DFT results

| formula | symmetry | system | theory | remark | result |
|---|---|---|---|---|---|
| ZnO:F (P63mc, [F] = 2.6×10²¹ cm⁻³, 6.25% of O sites) | - | periodic array of neutral dopants, at the undoped r2SCAN lattice, no spin-orbit coupling | HSE06 on r²SCAN geometries | this method missed its lab check | calculated carrier-induced bandgap shift at matched electron density (undoped host, uniform neutralising background) -0.273 eV; shift of the absorption edge to higher energy in the dopant-free host with the same number of extra electrons in jellium 1.819 eV; electron optical mass in the jellium-doped pure host at equal carrier density 0.531 mₑ; unscreened ω_p of the jellium-compensated pristine host at equal electron concentration 2.62 eV |
| Er in place of Li at the 180° domain wall on (11-20) in R3c LiNbO3 | - | the Y wall, charge +2, defect at (0.25, 0.25, 0.25) of the non-polar parent's rhombohedral cell, one defect per 82 Å² of wall | r²SCAN on r²SCAN+rVV10 geometries | not checked against measurements; uncorrected for its images' field, which can attract the wall | defect–domain-wall binding energy (positive = attractive) 0.030 eV; absolute domain-to-domain energy difference of the defect 0.001 eV |
| amorphous In-Ga-Zn oxide (In:Ga:Zn = 5:1:6) | - | O atom (bonded to 2 In and 2 Zn at 2.00 to 2.19 Å), defect-free, quenched sample 2 | HSE06 on r²SCAN geometries | such values missed their lab check; a learned potential made the glass; the sign means little, as η is near 1 | ¹⁷O quadrupolar coupling constant C_Q 3.36 MHz |
| Si-terminated NiSi2(111) slab with I substituted at one Si site 3.0 Å below the surface | - | - | r²SCAN+rVV10 on rescaled rev-vdW-DF2 geometries | the same calculation in rev-vdW-DF2 missed its lab check on pure metals; a whole plane shifted sideways, so it may depend on the slab's size | substitutional formation energy E_f (μ_I from gaseous HI minus 1/2 H2, μ_Si from bulk solid Si) 4.54 eV; segregation energy relative to the equivalent site 4.6 Å below the surface (negative if this site is favored) -0.20 eV |
| diamond cubic elemental silicon | Fd-3m, #227 | Mn interstitial defect | r²SCAN | - | nearest-neighbour Mn–Si distance, charge state +2 2.43 Å; nearest-neighbour Mn–Si distance, charge state +1 2.40 Å; nearest-neighbour Mn–Si distance, charge state 0 2.37 Å |
| gas-phase reaction SiH3N(C(CH3)(NCH(CH3)2))(CH(CH3)2) → SiH3N(C(CH3)(NCHCH3))(CH(CH3)2) + CH3 | - | - | r²SCAN-D4//PBE0-D3(BJ) | not checked against measurements | 298 K enthalpy of reaction 273.7 kJ/mol |
| low-density a-InGaZnO4 model with ρ = 5.24 g·cm⁻³ | - | Ga atom (bonded to 5 O at 1.84 to 2.33 Å), defect-free, quenched sample 7 | LAK on r²SCAN geometries | such values missed their lab check; a learned potential made the glass | ⁷¹Ga NMR quadrupolar coupling parameter C_Q 19.1 MHz |
| Si:Hf0.5Zr0.5O2, monoclinic P21/c, with Si on 6.25% of cation sites and uncompensated V_O on 3.12% of O sites | - | stress-free, one quasi-random Hf15Zr15Si2O62 cell | GGA-PBEsol | not checked against measurements | calculated energy band gap (counting any defect levels) 1.19 eV |